First-principles data

Q: What does DFT-PBEsol give for Sb$_3$AlNAs$_3$ in Cm (-1.5% (001) biaxial strain)?
A: The V/N is 23.5 Å^3/atom.

Task: estimate the DFT-PBEsol result for Al$_4$NiSi in P4/mmm.
Answer: electronic density of states near the Fermi level (within about 0.2 eV) 0.318 states/eV per atom

Task: estimate the HSEsol result for BeMg$_4$Se$_2$Te$_3$ in Imm2.
Answer: effective mass of electrons 0.22 m₀

Task: estimate the DFT-PBEsol result for Al$_2$AgLiTe$_4$ in I$\bar{4}$2m (remark: doubtful).
Answer: hole eff. mass (directional harmonic avg.) 0.365 m₀